Simulation summary

| Crystal | Space group | System | lab value | Functional | Remark | Result |
|---|---|---|---|---|---|---|
| Co2Ni3Al5 | P4/mmm | - | - | HSE06 | - | density of electronic states g(E) within roughly 0.4 eV on either side of the Fermi level 0.288 states/eV per atom |
| AgZn2GaO4 | I-42m | (100) surface, 4.8 Å film | - | r2SCAN | - | theoretical direct band gap 1.328 eV |
| monoclinic Ca1 O8 Sr1 U2 | P2/m, #10 | - | - | HSE06 | doubtful: it includes the strain energy of another functional's geometry | enthalpy of formation -3.35 eV/atom |
| orthorhombic Br9 Cs5 Nb2 S4 | Immm, #71 | neutral Nb self-interstitial, 40-atom host supercell, chemical potentials taken from the elemental phases | - | MACE-MPA-0 (machine-learned potential) | - | defect formation energy -0.30 eV |
| orthorhombic O1 Si1 Ti3 | Cmcm, #63 | As incorporated on the Si sublattice, substituted fraction x = 1/6 | - | PBEsol | - | substitution energy -0.23 eV |
| tetragonal Ge2 Nb2 Ta1 | P4/mbm, #127 | (100) slab, 6.8 Å thick film | - | WC | - | density of electronic states g(E) within roughly 0.2 eV on either side of the Fermi level 0.955 states/eV per atom |
| ScGe | I41/amd | (101) surface, 7.6 Å film | - | PBEsol | - | workfunction 2.90 eV |
| monoclinic Ga1 In3 N6 Sc2 | Cm, #8 | As incorporated on the N sublattice (site 6 of 6), substituted fraction x = 1/24 | - | PBEsol | - | substitution energy 3.76 eV |
| trigonal C3 Nb3 Ta1 W2 | P3m1, #156 | neutral vacancy on the Nb sublattice (site 3 of 3), 36-atom host supercell, chemical potentials taken from the elemental phases | - | PET-OMat-S (machine-learned potential) | - | defect formation energy 3.67 eV |
| Cr2Al | P-3m1 | - | - | r2SCAN | - | density of electronic states g(E) within roughly 0.2 eV on either side of the Fermi level 0.591 states/eV per atom; average electron speed at the Fermi level 4.195 10⁵ m/s |
| wurtzite indium nitride | P63mc, #186 | Sb incorporated on the N sublattice, substituted fraction x = 1/18 | - | HSE06 | - | theoretical E_LUMO − E_HOMO 0.064 eV |
| trigonal Mo2 Ta3 W4 | P-3m1, #164 | - | - | PBEsol | - | density of electronic states g(E) within roughly 0.2 eV on either side of the Fermi level 0.464 states/eV per atom; shear modulus (VRH average) 113.1 GPa; VRH Young's modulus 298.2 GPa; elastic tensor component C11 414.8 GPa; elastic tensor component C12 200.7 GPa; elastic tensor component C13 202.9 GPa |
| monoclinic Ge4 Si3 Sn5 | Cm, #8 | neutral vacancy on the Si sublattice (next to 3 Ge and 1 Si), 36-atom host supercell, chemical potentials taken from the elemental phases | - | r2SCAN | - | defect formation energy 0.24 eV |
| tetragonal Cl4 Cs1 H2 Rb1 | I422, #97 | (100) slab, 10.7 Å thick film | - | PBEsol | - | ionization potential (IP) 7.09 eV |
| orthorhombic thallium manganese chloride | Pnma, #62 | (010) slab, 3.8 Å thick film | - | PBEsol+DMFT | - | largest long-lived d-shell local moment in the paramagnetic state 4.855 μB; largest unscreened (instantaneous) d-shell local moment 4.869 μB |
| tetragonal At1 Ca1 F1 | P4/nmm, #129 | isolated sheet, N = 2 layers | - | rVV10 | - | ionization potential (IP) 5.83 eV |
| BaAs3 | P21/c | - | - | SevenNet-0 (machine-learned potential) | - | volume per atom 28.4 Å3/atom |
| tetragonal Ni1 Pd1 Sn4 | P4/mmm, #123 | (101) slab, 7.3 Å thick film | - | PBEsol | - | density of electronic states g(E) within roughly 0.2 eV on either side of the Fermi level 0.488 states/eV per atom |
| Al2 Ni2 Pt1 Ru1 | - | film with its surfaces parallel to the (110) planes, t ≈ 8 Å, outermost Al atoms replaced with Ag | - | PBEsol | - | net spin moment 0.05 μB per atom |
| orthorhombic Au5 Cu6 Ni1 | Cmmm, #65 | (010) slab, 11.7 Å thick film | - | HSE06 | doubtful: it includes the strain energy of another functional's geometry | γ_surf 1.15 J m-2 |
| zircon-type hafnium silicate | - | Rh incorporated on the Hf sublattice, substituted fraction x = 1/8 | - | LDA | - | net magnetic moment of the simulation cell (spin only) 1 μB; max. atomic spin moment ms 0.530 μB |
| tetragonal Cs1 Na2 Rb1 S2 | P4mm, #99 | - | - | HSE06 | - | theoretical band gap Eg 3.36 eV |
| monoclinic indium(III) telluride | C2/m, #12 | isolated sheet, N = 2 layers | bulk In2Te3 (sphalerite, F-43m): band gap = 1.04 eV | HSE06+D3 | - | theoretical band gap Eg 1.40 eV |
| MoNiAl10 | R-3 | Rh substituting for Ni, 1 in 4 | - | PET-OMat-S (machine-learned potential) | - | substitution energy -1.34 eV |
| orthorhombic Al1 As2 Ga5 Sb4 | Pmm2, #25 | neutral Ga on the Sb site (site 4 of 4), supercell size: 24 atoms | - | r2SCAN | - | average outward relaxation of the first-neighbor shell around the defect -0.123 Å; maximum atomic displacement in the host lattice 0.147 Å |
| Ga5P4As | I-4m2 | - | - | PBEsol | - | volume per atom 20.6 Å3/atom |
| tetragonal Ca1 Mo1 O6 Te1 | P-421m, #113 | - | - | rev-vdW-DF2 | - | enthalpy of formation -2.18 eV/atom |
| trigonal Co1 Ir2 Sc3 | P-3m1, #164 | - | - | PBEsol | - | enthalpy of formation -0.81 eV/atom |
| Ge2Si3 | I-4m2 | As substituting for Si (site 2 of 3), 1 in 18 | - | HSE06 | doubtful: it includes the strain energy of another functional's geometry | substitution energy 0.70 eV |
| tetragonal In1 Sc1 Zr1 | I4mm, #107 | - | - | MACE-MPA-0 (machine-learned potential) | doubtful: it relaxed to a cell whose proportions differ from the given one's by over 8%; without LO-TO splitting | top zone-centre optical mode 180 cm^-1 |
| NaSrRhF6 | P312 | neutral Cu interstitial, 27-atom cell, from the pure elements | - | r2SCAN+D3(BJ) | - | defect formation energy 2.10 eV |
| tetragonal Sc1 W1 | P4/nmm, #129 | (110) slab, 9.1 Å thick film | - | HISS | - | theoretical band gap Eg 0.00 eV |